Calculated properties

Zn2PtO4 (P2/c) by DFT-r2SCAN => density 8.30 g/cc, decomposition energy (negative if stable) 7 meV per atom, atomisation energy per atom 4.08 eV atom⁻¹
RhBO$_3$ (P6$_3$/m, hexagonal) by DFT-r2SCAN => density 5.23 g/cc, decomposition energy (negative if stable) 170 meV per atom, atomisation energy per atom 5.62 eV atom⁻¹
ordered Hg$_{0.5}$Cd$_{0.25}$Zn$_{0.25}$S (P-42m, tetragonal) by r²SCAN+rVV10 => density 6.19 g/cc, decomposition energy (negative if stable) 33 meV per atom, atomisation energy per atom 2.63 eV atom⁻¹
Zr6AsS4 (P-62m) by DFT-r2SCAN => density 5.77 g/cc, atomisation energy per atom 5.87 eV atom⁻¹, density of states at the Fermi level 0.463 per eV per atom
RbMn$_8$As$_4$Te$_2$ (I4/mmm, tetragonal) by DFT-r2SCAN => density 5.05 g/cc, decomposition energy (negative if stable) 63 meV per atom, atomisation energy per atom 3.35 eV atom⁻¹, density of states at the Fermi level 0.32 per eV per atom
LiCuTe (R-3m, rhombohedral) by r²SCAN+D4 => density 5.45 g/cc, decomposition energy (negative if stable) 108 meV per atom
CaGe (Cmcm) by DFT-r2SCAN => density 3.80 g/cc, decomposition energy (negative if stable) -48 meV per atom, atomisation energy per atom 3.74 eV atom⁻¹, density of states at the Fermi level 0.34 per eV per atom
VMn (Pm-3m), no spin by DFT-r2SCAN => density 7.57 g/cc, atomisation energy per atom 4.10 eV atom⁻¹, density of states at the Fermi level 0.24 per eV per atom
SrCa$_2$PbSe$_4$ (P4/mmm, tetragonal) by DFT-r2SCAN => density 5.06 g/cc, decomposition energy (negative if stable) 23 meV per atom, atomisation energy per atom 4.27 eV atom⁻¹
monazite-type calcium sulfate (P2$_1$/c, monoclinic) by r²SCAN+rVV10 => density 3.23 g/cc, decomposition energy (negative if stable) 7 meV per atom, atomisation energy per atom 5.22 eV atom⁻¹ [expt.: CaSO4 (Cmcm): cohesive energy 2887.8 kJ/mol (298 K, enthalpy of atomisation at 298.15 K); CaSO4 (anhydrite, Cmcm): density 2.98 g/cm³ (specific gravity)]
LaCuO$_3$ (Cmcm, orthorhombic), spin-unpolarized by r²SCAN+U => density 5.57 g/cc
Li2PdH3 (Immm) by DFT-r2SCAN => density 3.74 g/cc, decomposition energy (negative if stable) 16 meV per atom, atomisation energy per atom 2.78 eV atom⁻¹, density of states at the Fermi level 0.12 per eV per atom
Cs$_3$WPTe$_3$ (Pnma, orthorhombic) by r²SCAN+rVV10 => density 4.86 g/cc, atomisation energy per atom 3.46 eV atom⁻¹
InSn3 (Pm-3m) by r²SCAN+rVV10 => density 7.35 g/cc, decomposition energy (negative if stable) 139 meV per atom, atomisation energy per atom 3.12 eV atom⁻¹, density of states at the Fermi level 0.65 per eV per atom
Bi2MnTiO6 (P21) by r²SCAN+U => density 7.65 g/cc
CdGa$_4$ON$_4$ (Imm2, orthorhombic), spin-unpolarized by DFT-r2SCAN => density 6.31 g/cc, atomisation energy per atom 4.14 eV atom⁻¹